compound & case & theory & remark & segregation energy from the film's middle (negative if favorable) [eV per Sc] \\
\hline
freestanding ZrO2 membrane with (001) faces and 6 cation layers, derived from the monoclinic P21/c polymorph & 2×1 cell, bare, 2 Sc_Zr + 1 V_O per 54 Å² cell, dopants in the second cation layer & r2SCAN on r2SCAN+rVV10 geometries & the same calculation in r2SCAN+rVV10 missed its lab check; includes a move of the O vacancy to the surface; the doped film is only metastable with the dopants in the middle; includes a rearrangement of a face with the dopants in the middle & -0.296 \\
freestanding AlN thin film with (10-10) orientation and 6 cation layers derived from the wurtzite structure (P63mc) & bare 3×2 supercell of 92 Å² with 1 Sc substituting for Al, dopants in the surface cation layer & r2SCAN+rVV10 & this method missed its lab check & -1.140 \\